We ran r2SCAN+rVV10 on NH3 adsorbed on hydroxylated wurtzite ZnO(0001) with 5.6 bridging OH per nm² (molecularly adsorbed at 0.92 per nm²) (remark: the slab has an unscreened polarization field; a bond of the surface opens) and found that its shortest bond from adsorbate N to surface Zn is 2.03 Å, its shortest hydrogen bond (N-H···O, from the adsorbate's H to the acceptor) is 1.84 Å and its largest change in N-H bond length on adsorption is 0.025 Å.